formula; space group; system; theory; remark; substitution energy E_sub [eV]
MnP-type WP; Pnma; boron at the phosphorus position (BP), 1-in-16 replacement; r2SCAN-L; doubtful: it includes the strain energy of another functional's geometry; 0.9
HfZrCS; P-6m2; selenium at the sulfur position (SeS) (next to 6 Hf), 1-in-8 replacement; DFT (PBEsol); -; 0.9
Sr4PSe2; P2_1/m; carbon at the phosphorus position (CP), 1-in-4 replacement; r2SCAN meta-GGA; -; 4.4
Ca5In2; C2/c; mercury at the indium position (HgIn), 1-in-8 replacement; DFT-LDA; doubtful: it includes the strain energy of another functional's geometry; 0.0
Ta2W5; R-3m; Hf substituting for W (next to 4 Ta and 4 W), 1 in 20; HSE06 hybrid DFT; -; 1.0
Al3As2Sb; Pmn2_1; beryllium at the aluminum position (BeAl) (next to 4 As), 1-in-12 replacement; PET-MAD-S 1.6 (machine-learned potential); -; 1.0
UNiB4; I4/mmm; carbon at the boron position (CB) (3-fold site), 1-in-32 replacement; DFT (PBEsol); -; 0.9
Ca5ZnO6; C2/m; Na substituting for Ca (site 3 of 3), 1 in 20; r2SCAN meta-GGA; -; 4.8
Pt4S3Se3Te2; P1; antimony at the tellurium position (SbTe) (site 1 of 2), 1-in-4 replacement; r2SCAN+D3(BJ)+SOC; doubtful: it includes the strain energy of another functional's geometry; 0.1
M'-LuTaO4; -; yttrium at the lutetium position (YLu), 1-in-4 replacement; r2SCAN+rVV10; doubtful: it includes the strain energy of another functional's geometry; -0.2
AuCu2AlS4; I-42m; cadmium at the aluminum position (CdAl), 1-in-4 replacement; r2SCAN meta-GGA; -; 2.2
BaTiBi3; P63/mmc; Rb substituting for Ba, 1 in 6; r2SCAN+rVV10; doubtful: it includes the strain energy of another functional's geometry; 1.6
Pb3O4; P42/mbc; Al substituting for Pb (3-fold site), 1 in 12; TM; doubtful: it includes the strain energy of another functional's geometry; -3.0
anosovite-type Ta3N5; -; tin at the tantalum position (SnTa) (site 2 of 2), 1-in-18 replacement; DFT (PBEsol); -; 5.6
CdZn5S2Se4; P1; silver at the zinc position (AgZn) (site 5 of 5), 1-in-10 replacement; PET-OMat-S (machine-learned potential); -; 1.6
ScZr2Al; P4/mmm; manganese at the zirconium position (MnZr), 1-in-16 replacement; SevenNet-0 (machine-learned potential); -; 0.7
Ga3Al4P7; Imm2; zinc at the aluminum position (ZnAl) (site 1 of 2), 1-in-8 replacement; WC; doubtful: it includes the strain energy of another functional's geometry; 1.6
LiNbO2; P6_3/mmc; gold at the lithium position (AuLi), 1-in-8 replacement; r2SCAN meta-GGA; -; 7.1
orthorhombic LaTaO4; -; hydrogen at the oxygen position (HO) (site 3 of 4), 1-in-16 replacement; DFT (PBEsol); -; 4.9
Ba3SrNb2O9; P-3m1; scandium at the barium position (ScBa) (12-fold site), 1-in-9 replacement; WC; doubtful: it includes the strain energy of another functional's geometry; 2.1
Ni3In; P6_3/mmc; sodium at the indium position (NaIn), 1-in-6 replacement; PET-OMat-S (machine-learned potential); -; 2.2
Sc12GaAl3; P4/mmm; manganese at the scandium position (MnSc) (site 3 of 5), 1-in-24 replacement; MS-PBEl; doubtful: it includes the strain energy of another functional's geometry; -0.1
SrPdTe; P6_3/mmc; sulfur at the tellurium position (STe), 1-in-18 replacement; PET-OMAD-S (machine-learned potential); -; -0.2
Cd5HgS2Te4; P3m1; bismuth at the tellurium position (BiTe) (site 4 of 4), 1-in-12 replacement; DFT (PBEsol); -; 1.6